Within r2SCAN meta-GGA, tetragonal (P42/nmc) ZrO2 with Al on 12.5% of the cation sites and compensating vacancies on 3.12% of the O sites (stress-free, one quasi-random Zr28Al4O62 cell) (remark: the same calculation in r2SCAN+rVV10 missed its lab check; the tetragonal cell is distorted, and is tetragonal only on average) is found to have a tr(ε^S)/3 (static, relative) of 27.8, a smallest principal static relative permittivity, strain-clamped of 22.7, a middle principal static relative permittivity at fixed strain of 28.9 and a largest principal static dielectric constant at fixed strain of 31.7. Within HSE06 (partly with r2SCAN force constants) + T-matrix and Boltzmann transport, Al on Hf's site in monoclinic HfO2 [P21/c] (charge -1, no free-carrier scattering, averaged over directions) (remark: the same calculation in r2SCAN missed its lab check on dopants that give free carriers; the defect's scattering is probably a little low; the host's anharmonic force constants fit less well than usual) is found to have a lattice heat conductivity for 1 × 10¹⁷ defects per cubic centimetre at 300 K of 13.1 W/mK, a phonon heat conductivity for 1 × 10¹⁸ defects per cubic centimetre at 300 K of 13.0 W/mK, a κ_L at 300 K with 1 × 10¹⁹ defects/cm³ of 12.8 W/mK, a phonon thermal conductivity at 300 K and a defect density of 1 × 10²⁰ cm⁻³ of 11.1 W/mK and a lattice thermal conductivity (LTC) with 1 × 10^21 defects/cm^3 at T = 300 K of 6.32 W/mK. A C atom (bonded to 2 H, O and C) of intact adsorbed EtOH on amorphous Al₂O₃ bearing 7.2 fluorine atoms per square nanometer (adsorbed at a surface density of 0.90 × 10¹⁴ per cm²) was studied in r2SCAN ΔSCF on r2SCAN+rVV10 geometries (remark: its lab check passed, but had no case like this; one small patch, and a learned potential made the glass; the surface is metastable, as it has a lower form), where its C 1s XPS binding energy referred to the vacuum level of the surface before adsorption and calibrated to a single measured peak equals 293.55 eV. Within HSE06 hybrid DFT, the C(Mg) defect in magnesium aluminum oxide spinel (using elemental reference phases for the atomic chemical potentials) (remark: not checked against measurements) is found to have a defect formation energy E^f for a mid-gap Fermi level of 7.60 eV, a favoured charge state with the Fermi energy at the middle of the band gap of 2 e, a defect formation energy ΔH_D,q (q = +2, E_F = E_V) of 0.42 eV, a defect formation energy ΔH_D,q (q = 0, E_F = E_V) of 9.62 eV, a defect formation energy ΔH_D,q (q = -1, E_F = E_V) of 14.91 eV and a defect formation energy ΔH_D,q (q = -2, E_F = E_V) of 20.59 eV. An O atom (bonded to 2 In and 2 Zn; 2.60 Å from the defect) at an O vacancy holding one H (charge +1; as H on metal; the missing O was bonded to 2 Ga and 1 Zn; nearest metals Ga at 1.7 Å, Ga at 1.9 Å, Zn at 2.0 Å, In at 3.2 Å and Zn at 3.4 Å) in amorphous phase of In-Ga-Zn-O with 1:1:2 cation stoichiometry was studied in r2SCAN meta-GGA (remark: such values missed their lab check; a learned potential made the glass), where its C_Q(¹⁷O) equals 1.87 MHz and its quadrupolar asymmetry parameter η_Q equals 0.81. Within HSE06 on r2SCAN+rVV10 geometries, a free-standing Hf₀.₅Zr₀.₅O₂ slab (parent phase: tetragonal P42/nmc, orientation: (100), cation layers: 8) (alternating Hf/Zr planes, 2 F substituting for each of 1 O per 37 Å² per side, indexed to a 3.6 × 3.6 × 5.2 Å cell) (remark: not checked against measurements; it may have no barrier to the lower form; rough, as the bare film leaves this phase; only metastable) is found to have an energy of the exchange reaction between the bare film and HF, evolving H₂O, per O replaced by 2 F (negative if exothermic) of -2.220 eV. Within r2SCAN+rVV10 with HSE06 band edges, the Fe(W) defect in 2H-tungsten disulphide [No. 194] (remark: such peaks were too low in GaN; this method missed its lab check on levels) is found to have a free-to-bound emission peak (radiative electron capture, initial q = 0) of 0.75 eV. the gas-phase dissociation TaO(OH)⁻ → TaO + OH⁻ was studied in ωB97M-V//ωB97X-D3(BJ) (remark: not checked against measurements), where its 0 K dissociation energy equals 4.48 eV. Within ωB97M-V//ωB97X-D3(BJ), the gas-phase abstraction CuCl + H → Cu + HCl (remark: this method missed its lab check on activation energies) is found to have an activation enthalpy ΔH‡ at 298 K for the doublet pathway from isolated reactants of -31.1 kJ/mol. Within transition-state theory on rev-vdW-DF2//r2SCAN+rVV10, HfCl4 adsorbed on a full inhibitor layer of iodoethane (bound by EtI → C2H5* + I*; 2.7 per nm²), less one molecule per cell, on bare Cu(111) (1.48 nm² cell) (remark: not checked against measurements; with estimated vibrations) is found to have a molecular desorption activation energy from the local Arrhenius slope at 250 °C of 0.89 eV, a log10 of the rate coefficient for molecular desorption in s⁻¹ at 150 °C of 6.2, a log10 of the rate coefficient for molecular desorption in s⁻¹ at 250 °C of 8.2 and a log10 of the rate coefficient for molecular desorption in s⁻¹ at 350 °C of 9.6. Within harmonic transition-state theory on RPBE//rev-vdW-DF2, N-N bond scission in adsorbed N₂ to give 2 N* on Mo(321) is found to have a 200 °C forward rate constant, log10(k/s⁻¹) of 10.9, a 300 °C forward rate constant, log10(k/s⁻¹) of 11.3, a 400 °C forward rate constant, log10(k/s⁻¹) of 11.6, a common logarithm of the rate constant of the back reaction in s⁻¹ per site, at 300 °C and unit coverages of -3.2 and a log10 of the reactive sticking probability at 300 °C of 0.0. thermal ALD of CoAl on Al/Co-terminated CoAl(110) from Co(EtCp)2, then Al(CH3)3, then H2 (doses: 10 Pa for 2 s then 100 Pa for 10 s then 100 Pa for 10 s, with 5 s purges) was studied in a mean-field microkinetic model on rev-vdW-DF2 (worse than guessing on published processes) (remark: this model missed its lab check; the model has no sink for the precursor's carbon, so any that stays limits growth; no growth of CoAl, with solid C favoured; that may be false, as this functional puts deposition too far uphill), where its net per-cycle Al growth at 200 °C equals 0.00 atoms/nm² and its net per-cycle Co growth at 200 °C equals 0.00 atoms/nm². Within HSE06 hybrid DFT, the S(C) defect in diamond (carbon) (lowest-energy configuration for each charge state) is found to have an E(1+/2+) - E_VBM of 2.47 eV, a pressure coefficient of ε(+2/+1) − E_V of 3 meV/GPa and a shift per unit pressure of the (+2/+1) trap depth measured from the conduction band edge, E_C − E_T of 3 meV/GPa. Within r2SCAN meta-GGA, a Ga atom (bonded to 4 O; 3.29 Å from the defect) at an O vacancy holding one H (charge -1; as H on metal; the missing O was bonded to 1 In, 1 Ga and 1 Zn; nearest metals In at 1.6 Å, Ga at 1.7 Å, Zn at 2.5 Å, Zn at 2.7 Å and Ga at 3.7 Å) in amorphous InGaZnO₄ (remark: not checked against measurements; a learned potential made the glass; metals trap two of the electrons, and in HSE06 such forms are almost never as stable as charge +1; without the cell's charged background, about 0.2 eV higher per unit of positive charge; with the core hole its sign may differ) is found to have a Ga 1s XPS binding energy shift (initial-state approximation) referenced to the mean of all Ga sites in the defect-free film of -0.16 eV and an initial-state gallium 1s core-electron binding energy minus that of the same atom without the defect of 0.10 eV. Within detailed balance with unit sticking on optB88-vdW//rev-vdW-DF2, cyclo[CH2CH2CH2CHCH] adsorbed on Ni/Si-terminated NiSi(010) (axes b < a < c) (remark: the same calculation in rev-vdW-DF2 missed its lab check on binding energies) is found to have a desorption rate constant at 200 °C, log10(k/s⁻¹) of -1.8, a desorption rate constant at 300 °C, log10(k/s⁻¹) of 1.7 and a desorption rate constant at 400 °C, log10(k/s⁻¹) of 4.1. V(O)-Hᵢ in hafnon (hafnium orthosilicate) (charge +1, Cs symmetry, local vibrational mode: the 2nd highest of 2, a bend or wag of H across its bond to Si, in a phonon gap) was studied in r2SCAN meta-GGA (remark: the H fills the vacancy), where its KE(defect H)/KE(mode) equals 0.88, its mode KE fraction on one Si (1.52 Å from defect H) equals 0.03 and its inclination to the c axis of the motion of the hydrogen atom in the defect equals 90 °. the reaction AlH2(acac)* → AlH(acac)* + H* on Ru(0001) (acac: acetylacetonate) was studied in optB88-vdW//rev-vdW-DF2 (remark: this method puts whole depositions too far uphill), where its reaction energy relative to isolated adsorbed species, without coadsorbate interactions equals 0.01 eV. the gas-phase ion-pair formation e⁻ + VOF → VF⁺ + O⁻ + e⁻ was studied in ωB97M-V//ωB97X-D3(BJ) (remark: not checked against measurements; unsure, as CCSD(T) disagrees), where its thermodynamic threshold energy at 0 K equals 12.13 eV. Within optB86b-vdW on r2SCAN geometries, Co on N's site in HfN [Fm-3m] (rich limits set by the pure elements or spontaneous vacancies, ignoring other compounds) (remark: not checked against measurements) is found to have a Co impurity formation energy in the Hf-rich limit, referenced to bulk Co of 1.72 eV and a Co impurity formation energy in the N-rich limit, referenced to bulk Co of 3.37 eV. Within r2SCAN meta-GGA, TiN [Fm-3m] (in uniaxial strain normal to (100), lateral lattice held) is found to have a small-strain longitudinal modulus of 629 GPa. Within r2SCAN meta-GGA, interstitial Hf in diamond cubic Si [Fd-3m] (net spin 3 μB at charge +1 and 2 μB at charge 0) (remark: the spin is unsure; such values missed their lab check) is found to have a full width at half maximum of the emission band at 0 K for electron capture at charge +1 of 0.08 eV and a PL FWHM (0 K, hole capture, initial charge 0) of 0.09 eV. An O atom (bonded to C; one of 3 alike) of intact adsorbed Co(CO)3(NO) on bare CoSi2(111), ending in a Si-Co-Si trilayer (coverage 0.91 per nm²) was studied in RPBE ΔSCF on r2SCAN+rVV10 geometries (remark: not checked against measurements; at best metastable, as a reacted form is lower), where its O 1s core-electron binding energy shift (ΔCEBE) relative to O bound to C in an isolated Co(CO)₃(NO) molecule once the adsorbate-free substrate's work function is added equals -2.01 eV. Within r2SCAN meta-GGA, O migration by the interstitial mechanism in WC [P-6m2] (at the highest saddle for diffusion in three dimensions, O next to 1 C and 1 W) is found to have a d_min(O-C) of 1.49 Å, a d_min(O-W) of 1.88 Å, an O offset from the nearest ideal C position of 1.31 Å and a jump length of O of 2.02 Å. Within DD-PBE0 on HSE06 geometries, V(Ga)-Fᵢ in wurtzite gallium(III) nitride (charge -1, spin 1/2, about C1 symmetry, nucleus: Ga with 4 N at 1.91 to 1.96 Å, 1.91 Å from the atom with the most spin) (remark: the isotropic part lacks core polarization) is found to have a gallium-69 contact hyperfine constant of -96.8 MHz and a b(⁶⁹Ga) (axial hf term, A∥ = a + 2b) of 0.98 MHz.